Calculated properties

At the DFT (r2SCAN) level, an In atom (bonded to 5 O; 2.69 Å from the defect) at an O vacancy (charge +2; the missing O was bonded to 3 In and 1 Zn; nearest metals In at 2.2 Å, In at 2.6 Å, Zn at 2.7 Å, In at 2.7 Å and In at 3.3 Å) in In-Ga-Zn oxide (amorphous, 2:1:1 metal atomic ratio) (remark: not checked against measurements; a learned potential made the glass; includes a lasting rearrangement of the glass; without the cell's charged background, about 0.2 eV higher per unit of positive charge; with the core hole its sign may differ) shows an initial-state In 1s binding-energy shift (relative to its element's mean in the defect-free film) of 0.14 eV and an initial-state In 1s binding-energy shift (relative to the same atom without the defect) of 0.26 eV. According to DFT (r2SCAN), an In atom (bonded to 5 O; 2.87 Å from the defect) at an O vacancy holding one H (charge +1; as H on metal; the missing O was bonded to 1 In and 2 Ga; nearest metals Ga at 1.9 Å, In at 2.0 Å, Ga at 2.9 Å, In at 3.1 Å and Zn at 3.3 Å) in In-Ga-Zn oxide (amorphous, 1:2:1 metal atomic ratio) (remark: not checked against measurements; a learned potential made the glass; includes a lasting rearrangement of the glass; without the cell's charged background, about 0.2 eV higher per unit of positive charge; with the core hole its sign may differ) has an initial-state In 1s binding-energy shift (relative to its element's mean in the defect-free film) of 0.59 eV and an initial-state In 1s binding-energy shift (relative to the same atom without the defect) of 0.06 eV. According to DFT (r2SCAN), an In atom (bonded to 5 O; to 6 O without the defect; 2.98 Å from the defect) at an O vacancy holding one H (charge +1; as H on metal; the missing O was bonded to 1 In, 1 Ga and 2 Zn; nearest metals Zn at 1.7 Å, Zn at 1.8 Å, Ga at 2.1 Å, In at 3.0 Å and Zn at 3.2 Å) in amorphous InGaZnO4 cooled from the melt at 3 K/ps (remark: not checked against measurements; a learned potential made the glass; includes a lasting rearrangement of the glass; without the cell's charged background, about 0.2 eV higher per unit of positive charge; with the core hole its sign may differ) has an initial-state In 1s binding-energy shift (relative to its element's mean in the defect-free film) of 0.17 eV and an initial-state In 1s binding-energy shift (relative to the same atom without the defect) of 0.20 eV. According to DFT (r2SCAN), an In atom (bonded to 4 O; to 5 O without the defect; 2.58 Å from the defect) at an O vacancy holding one H (charge +1; as H on metal; the missing O was bonded to 3 In and 1 Ga; nearest metals Ga at 1.7 Å, In at 2.3 Å, In at 2.6 Å, In at 2.7 Å and In at 3.3 Å) in In-Ga-Zn oxide (amorphous, 3:1:1 metal atomic ratio) (remark: not checked against measurements; a learned potential made the glass; without the cell's charged background, about 0.2 eV higher per unit of positive charge; with the core hole its sign may differ) has an initial-state In 1s binding-energy shift (relative to its element's mean in the defect-free film) of 0.76 eV and an initial-state In 1s binding-energy shift (relative to the same atom without the defect) of 0.26 eV. According to DFT (r2SCAN), an In atom (bonded to 5 O; 3.37 Å from the defect) at an O vacancy (charge +2; the missing O was bonded to 4 In; nearest metals In at 2.3 Å, In at 2.4 Å, In at 2.4 Å, In at 2.8 Å and In at 3.4 Å) in In-Ga-Zn oxide (amorphous, 10:1:1 metal atomic ratio) (remark: not checked against measurements; a learned potential made the glass; without the cell's charged background, about 0.2 eV higher per unit of positive charge; with the core hole its sign may differ) has an initial-state In 1s binding-energy shift (relative to its element's mean in the defect-free film) of 0.22 eV and an initial-state In 1s binding-energy shift (relative to the same atom without the defect) of -0.09 eV. According to DFT (r2SCAN), an In atom (neighbours O at 2.09, 2.12, 2.15, 2.20 and 2.32 Å; nearest metal Zn at 2.86 Å; 3.5 Å from the defect) at interstitial H (charge +1; as a hydroxyl; nearest metals Zn at 2.3 Å, Zn at 2.5 Å, Zn at 2.5 Å, In at 2.6 Å and In at 2.7 Å) in In-Ga-Zn oxide (amorphous, 3:1:2 metal atomic ratio) (remark: not checked against measurements; a learned potential made the glass; without the cell's charged background, about 0.2 eV higher per unit of positive charge; with the core hole its sign may differ) has an initial-state In 1s binding-energy shift (relative to its element's mean in the defect-free film) of 0.27 eV and an initial-state In 1s binding-energy shift (relative to the same atom without the defect) of -0.27 eV. At the DFT (r2SCAN) level, an In atom (bonded to 6 O; to 7 O without the defect; 3.61 Å from the defect) at an O vacancy holding one H (charge -1; as H on metal; the missing O was bonded to 1 In and 2 Ga; nearest metals Ga at 1.8 Å, In at 2.0 Å, Ga at 2.7 Å, Ga at 3.0 Å and Ga at 3.5 Å) in amorphous ternary oxide containing indium and gallium in a mole ratio of 3 to 1 (remark: not checked against measurements; a learned potential made the glass; it may ionize in a larger cell; metals trap two of the electrons, and in HSE06 such forms are almost never as stable as charge +1; without the cell's charged background, about 0.2 eV higher per unit of positive charge; with the core hole its sign may differ) shows an initial-state In 1s binding-energy shift (relative to its element's mean in the defect-free film) of -0.14 eV and an initial-state In 1s binding-energy shift (relative to the same atom without the defect) of 0.10 eV. At the DFT (r2SCAN) level, an In atom (bonded to 6 O; 3.64 Å from the defect) at an O vacancy (charge 0; the missing O was bonded to 1 Ga and 2 Zn; nearest metals Zn at 1.5 Å, Ga at 1.6 Å, Zn at 1.8 Å, Zn at 3.4 Å and In at 3.6 Å) in In-Ga-Zn oxide (amorphous, 1:1:4 metal atomic ratio) (remark: not checked against measurements; a learned potential made the glass; with the core hole its sign may differ) shows an initial-state In 1s binding-energy shift (relative to its element's mean in the defect-free film) of -0.07 eV and an initial-state In 1s binding-energy shift (relative to the same atom without the defect) of -0.10 eV. According to DFT (r2SCAN), an In atom (bonded to 5 O; 3.23 Å from the defect) at interstitial H (charge -1; as a hydroxyl; nearest metals Zn at 2.4 Å, Ga at 2.5 Å, Zn at 2.6 Å, In at 2.8 Å and In at 3.0 Å) in In-Ga-Zn oxide (amorphous, 5:1:6 metal atomic ratio) (remark: not checked against measurements; a learned potential made the glass; it may ionize in a larger cell; metals trap two of the electrons, and in HSE06 such forms are almost never as stable as charge +1; without the cell's charged background, about 0.2 eV higher per unit of positive charge; with the core hole its sign may differ) has an initial-state In 1s binding-energy shift (relative to its element's mean in the defect-free film) of 0.04 eV and an initial-state In 1s binding-energy shift (relative to the same atom without the defect) of 0.08 eV. At the DFT (r2SCAN) level, an In atom (bonded to 5 O; 3.83 Å from the defect) at interstitial H (charge -1; as H on metal; nearest metals In at 1.8 Å, In at 2.0 Å, In at 2.5 Å, In at 3.3 Å and In at 3.7 Å) in In2O3 (amorphous) (remark: not checked against measurements; a learned potential made the glass; usually not the lowest form at this charge; without the cell's charged background, about 0.2 eV higher per unit of positive charge; with the core hole its sign may differ) shows an initial-state In 1s binding-energy shift (relative to its element's mean in the defect-free film) of 0.23 eV and an initial-state In 1s binding-energy shift (relative to the same atom without the defect) of -0.06 eV. At the DFT (r2SCAN) level, an In atom (bonded to 6 O; 3.85 Å from the defect) at an O vacancy holding one H (charge -1; as H on metal; the missing O was bonded to 3 In and 1 Ga; nearest metals In at 1.7 Å, Ga at 2.2 Å, In at 2.2 Å, Ga at 2.5 Å and Ga at 3.5 Å) in amorphous ternary oxide containing indium and gallium in a mole ratio of 2 to 1 (remark: not checked against measurements; a learned potential made the glass; metals trap two of the electrons, and in HSE06 such forms are almost never as stable as charge +1; without the cell's charged background, about 0.2 eV higher per unit of positive charge; with the core hole its sign may differ) shows an initial-state In 1s binding-energy shift (relative to its element's mean in the defect-free film) of -0.13 eV and an initial-state In 1s binding-energy shift (relative to the same atom without the defect) of -0.10 eV. According to DFT (r2SCAN), an In atom (with a share of the trapped electrons; neighbours O at 2.07, 2.14 and 2.23 Å; nearest metal Zn at 2.59 Å; 2.91 Å from the defect) at interstitial H (charge -1; as a hydroxyl; nearest metals Zn at 2.4 Å, Zn at 2.7 Å, In at 2.7 Å, In at 2.7 Å and In at 2.8 Å) in In-Ga-Zn oxide (amorphous, 1:3:6 metal atomic ratio) (remark: not checked against measurements; a learned potential made the glass; metals trap two of the electrons, and in HSE06 such forms are almost never as stable as charge +1; includes a lasting rearrangement of the glass; without the cell's charged background, about 0.2 eV higher per unit of positive charge; with the core hole its sign may differ) has an initial-state In 1s binding-energy shift (relative to its element's mean in the defect-free film) of 0.38 eV and an initial-state In 1s binding-energy shift (relative to the same atom without the defect) of 0.44 eV. According to DFT (r2SCAN), an In atom (bonded to 5 O; 3.79 Å from the defect) at interstitial H (charge +1; as a hydroxyl; nearest metals In at 2.5 Å, In at 2.6 Å, Zn at 2.7 Å, In at 2.8 Å and Zn at 2.8 Å) in In-Ga-Zn oxide (amorphous, 1:1:2 metal atomic ratio) (remark: not checked against measurements; a learned potential made the glass; without the cell's charged background, about 0.2 eV higher per unit of positive charge; with the core hole its sign may differ) has an initial-state In 1s binding-energy shift (relative to its element's mean in the defect-free film) of -0.32 eV and an initial-state In 1s binding-energy shift (relative to the same atom without the defect) of 0.02 eV. According to DFT (r2SCAN), an In atom (bonded to 5 O; to 6 O without the defect; 2.41 Å from the defect) at an O vacancy (charge +2; the missing O was bonded to 3 In; nearest metals In at 2.1 Å, In at 2.4 Å, In at 2.5 Å, Ga at 3.1 Å and Zn at 3.5 Å) in In-Ga-Zn oxide (amorphous, 5:1:3 metal atomic ratio) (remark: not checked against measurements; a learned potential made the glass; without the cell's charged background, about 0.2 eV higher per unit of positive charge; with the core hole its sign may differ) has an initial-state In 1s binding-energy shift (relative to its element's mean in the defect-free film) of 0.18 eV and an initial-state In 1s binding-energy shift (relative to the same atom without the defect) of 0.60 eV. At the DFT (r2SCAN) level, an In atom (with a share of the trapped electrons; neighbours O at 2.10, 2.19, 2.32, 2.34 and 2.47 Å; nearest metal In at 2.84 Å; 2.22 Å from the defect) at an O vacancy (charge 0; the missing O was bonded to 4 In; nearest metals In at 2.1 Å, In at 2.2 Å, In at 2.6 Å, In at 2.7 Å and Zn at 3.3 Å) in amorphous ternary oxide containing indium and zinc in a mole ratio of 5 to 1 (remark: not checked against measurements; a learned potential made the glass; the structure isn't a minimum in HSE06; with the core hole its sign may differ) shows an initial-state In 1s binding-energy shift (relative to its element's mean in the defect-free film) of 0.34 eV and an initial-state In 1s binding-energy shift (relative to the same atom without the defect) of 0.21 eV. At the DFT (r2SCAN) level, an In atom (bonded to 5 O; to 6 O without the defect; 2.42 Å from the defect) at an O vacancy holding one H (charge +1; as H on metal; the missing O was bonded to 2 In and 2 Zn; nearest metals Zn at 2.0 Å, Zn at 2.1 Å, In at 2.1 Å, In at 2.4 Å and Zn at 3.4 Å) in amorphous ternary oxide containing indium and zinc in a mole ratio of 1 to 2 (remark: not checked against measurements; a learned potential made the glass; without the cell's charged background, about 0.2 eV higher per unit of positive charge; with the core hole its sign may differ) shows an initial-state In 1s binding-energy shift (relative to its element's mean in the defect-free film) of 0.28 eV and an initial-state In 1s binding-energy shift (relative to the same atom without the defect) of 0.48 eV. At the DFT (r2SCAN) level, an In atom (bonded to 5 O; 2.87 Å from the defect) at interstitial H (charge +1; as a hydroxyl; nearest metals In at 2.6 Å, Zn at 2.7 Å, In at 2.7 Å, In at 2.7 Å and In at 2.8 Å) in In-Ga-Zn oxide (amorphous, 2:1:2 metal atomic ratio) (remark: not checked against measurements; a learned potential made the glass; without the cell's charged background, about 0.2 eV higher per unit of positive charge; with the core hole its sign may differ) shows an initial-state In 1s binding-energy shift (relative to its element's mean in the defect-free film) of 0.64 eV and an initial-state In 1s binding-energy shift (relative to the same atom without the defect) of 0.13 eV. At the DFT (r2SCAN) level, an In atom (bonded to 5 O; 3.90 Å from the defect) at an O vacancy holding one H (charge +1; as H on metal; the missing O was bonded to 1 In, 1 Ga and 2 Zn; nearest metals Ga at 1.7 Å, Zn at 2.1 Å, In at 2.5 Å, Zn at 2.8 Å and Zn at 3.5 Å) in In-Ga-Zn oxide (amorphous, 4:2:3 metal atomic ratio) (remark: not checked against measurements; a learned potential made the glass; without the cell's charged background, about 0.2 eV higher per unit of positive charge; with the core hole its sign may differ) shows an initial-state In 1s binding-energy shift (relative to its element's mean in the defect-free film) of 0.28 eV and an initial-state In 1s binding-energy shift (relative to the same atom without the defect) of 0.10 eV. At the DFT (r2SCAN) level, an In atom (neighbours O at 2.08, 2.13, 2.15, 2.21, 2.21 and 2.25 Å; nearest metal Ga at 2.82 Å) in In-Ga-Zn oxide (amorphous, 1:4:1 metal atomic ratio) (defect-free, melt-quenched sample 2) (remark: not checked against measurements; a learned potential made the glass) shows an initial-state In 1s binding-energy shift (relative to its element's mean in the defect-free film) of -0.31 eV.